Sn2NiMg (100) (Cmmm) (6.9 Å film) was studied in PBEsol, where its workfunction equals 4.2 eV.

Within r2SCAN, a H_i× center in InZrHf2C (P4/mmm) (30-atom cell) is found to have an electronic DOS in a window of about ±0.4 eV centered on the Fermi energy of 0.465 states/eV per atom.

Mn4Rh4CoIr3Si4 (P-43m) was studied in r2SCAN+rVV10, where its net magnetization equals 1.3 μB/atom.

Within SG4, IrRuTaMg (F-43m) is found to have a calculated highest occupied to lowest unoccupied eigenvalue gap of 0.000 eV.

indium phosphide was studied in HSE06, where its calculated band-gap energy equals 1.4 eV. Measurements on it find a band gap of 1.3 eV (p-type).

A neutral Ba vacancy (site 1 of 2) in Ba3Ti2MnO9 (P-3m1) (45-atom cell) was studied in r2SCAN, where its maximum spin magnetic moment on a single atom equals 2.571 Bohr magnetons.

GaAl3In2Te5Se (Cm) was studied in PET-OMAD-S+D3(BJ) (machine-learned potential), where its G_Hill equals 16.78 GPa, its E_VRH equals 42.30 GPa, its maximum phonon frequency at Γ (simulation cell) equals 381.6 cm-1, its energy relative to the composition-weighted average of In2Ga4Te5Se and In2Al4Te5Se in their Cm forms equals -7.684 meV atom⁻¹ and its Voigt-Reuss-Hill Poisson ratio ν_VRH equals 0.260.

cobalt sulfarsenide (P213) was studied in PBEsol, where its median optical transition energy equals 2.679 eV.

TaNb2MoW12 (Fmmm) was studied in PET-OMat-S (machine-learned potential), where its G_Hill equals 112.0 GPa, its E_VRH equals 295.1 GPa, its maximum phonon frequency at Γ (simulation cell) equals 270.8 cm-1, its energy relative to the composition-weighted average of NbMoW6 and TaNbW6 in their Pmmm forms equals -0.338 meV atom⁻¹, its Voigt-Reuss-Hill Poisson ratio ν_VRH equals 0.317 and its polycrystalline longitudinal sound velocity equals 4.988 km s⁻¹.

Within HSE06, As substituting for Si (site 3 of 3) in La2MnIr3Si4 (C222) (1 in 12) is found to have an electronic DOS in a window of about ±0.4 eV centered on the Fermi energy of 0.443 states/eV per atom, a spin polarisation in the vicinity of the Fermi level of 0.42 %, a net spin magnetisation per cell of 12.07 Bohr magnetons and a maximum spin magnetic moment on a single atom of 4.117 Bohr magnetons.

Cr substituting for Si in MnFe2Si (Fm-3m) (1 in 8) was studied in r2SCAN (remark: doubtful), where its lattice constant a equals 5.573 Å, its avg. dopant–NN distance (8 neighbors) equals 2.410 Å and its ΔV_atom/V_atom equals 1.381 %.

A vanadium dopant on a Te site in a sheet of Ti2TeSe6 (1 in 5) was studied in r2SCAN+D3(BJ) (remark: doubtful: it includes the strain energy of another functional's geometry), where its substitution energy equals -2.2 eV.

NbRb2O3F (100) (I4mm) (4.0 Å film) was studied in LDA (remark: doubtful: it includes the strain energy of another functional's geometry), where its surface energy per unit area equals 0.7 J m⁻².

A Mo_Zn× center in ZnPd6Mo (P4/mmm) (32-atom cell, from the pure elements) was studied in GAM (remark: doubtful: it includes the strain energy of another functional's geometry), where its formation energy E_f equals 2.9 eV.

A neutral vanadium-on-Ru antisite in RuMoVTa (P4mm) (32-atom cell, from the pure elements) was studied in PBEsol, where its formation energy E_f equals 0.5 eV.

selenium dioxide (Pmc21) was studied in rev-vdW-DF2 (remark: doubtful: it relaxed to a cell whose proportions differ from the given one's by over 8%), where its onset energy of strong light absorption (abs. coeff. 10/μm) equals 3.808 eV, its reflectance R at λ = 589 nm equals 16.61 %, its refractive index at a wavelength of 589 nm equals 2.376, its extinction coefficient k at 589 nm equals 0.000, its refractive index at a wavelength of 193 nm equals 1.776 and its extinction coefficient k at 193 nm equals 1.583. In experiments on SeO2 (P42/mbc), the refractive index is 1.76 (at 589 nm).

Within r2SCAN, HfFeGe (I4/mmm) is found to have a net magnetization of 0.7 μB/atom.

Within LDA, a sheet of InBiSb2Se6 (Cm) (2 layers) (remark: doubtful) is found to have an E_vac − E_CBM of 5.0 eV.

Within HSE06, InTi3S6 (11-20) (R-3) (11.6 Å film) is found to have an electronic DOS in a window of about ±0.2 eV centered on the Fermi energy of 0.286 states/eV per atom.

The (110) surface of RuRh2Pt (P4mm) (3.8 Å film) was studied in r2SCAN, where its electronic DOS in a window of about ±0.2 eV centered on the Fermi energy equals 1.771 states/eV per atom.

Within HISS, Pb4CdS5 (Immm) is found to have a CBM effective mass of 0.23 mₑ.

A Hf_U center (18-fold site) in Ni12U2P7 (P-6) (1 in 4) was studied in PBEsol, where its spin polarisation in the vicinity of the Fermi level equals 23.67 %.

Within PBEsol, Pd2Nb (010) (Immm) (5.9 Å film) is found to have an electronic DOS in a window of about ±0.2 eV centered on the Fermi energy of 1.344 states/eV per atom.

Within LDA, In2BiSe2S2 (Imma) (remark: doubtful: it includes the strain energy of another functional's geometry) is found to have a formation energy from the elements of -0.5 eV per atom.